First-principles data

## SnSiO4 (I41md)
rigid-ion Morse (force field) results
remark: without LO-TO splitting
highest zone-center phonon frequency: 994 cm⁻¹